Calculated properties

Task: estimate the HSE06 with spin-orbit coupling result for ordered CdTe0.5Se0.5 in I-42d.
Answer: computed VBM–CBM gap 1.25 eV

Task: estimate the DFT-r2SCAN result for ScPt4Al in Cmcm.
Answer: shear modulus of elasticity 70 GPa and Young's modulus of elasticity 189 GPa

Q: What does DFT-HSE06 give for HfV4O12 in R-3?
A: The atomic volume is 16.3 Å^3/atom.

Q: What does DFT-r2SCAN give for Zr12Ge5C8 in P-62m?
A: The heat of formation is -0.91 eV per atom.

Q: What does DFT-r2SCAN give for the (01-12) surface of MgZrAs2 in P-3m1?
A: The workfunction is 4.35 eV.

Task: estimate the r2SCAN+rVV10 result for ZnBe2O3 in Cmc21.
Answer: atomic volume 8.1 Å^3/atom

Task: estimate the DFT-HSE06 result for Y2Hf2O7 in Ama2.
Answer: electronic dielectric constant 3.97, wavenumber of the lowest optical phonon at the Γ point 79 cm^-1 and highest phonon frequency at Γ with the non-analytical term correction 822 cm^-1

Task: estimate the DFT-r2SCAN result for Fe5Ni7 in C2/m.
Answer: density ρ 8.61 g/cm³, energy above the lowest-energy combination of other phases 32 meV atom⁻¹, cohesion energy 4.74 eV per atom and electronic density of states at the Fermi level N(E_F) 0.55 per eV per atom